With DFT-r2SCAN, we obtain for Zn18Ta5 (No. 12) a total magnetic moment per atom of 0.00 μB per atom. Calculations on Sr2FeC2N2 (No. 38) with DFT-r2SCAN yield a total magnetic moment per atom of 0.00 μB per atom. Calculations on MnO(SeO4) (C2/c) with r²SCAN+U yield a ΔHf of -1.06 eV/atom. With DFT-r2SCAN, we obtain for GdTeI6 (P1) a maximum on-site magnetic moment of 7.00 μ_B and a saturation magnetization of 0.22 T.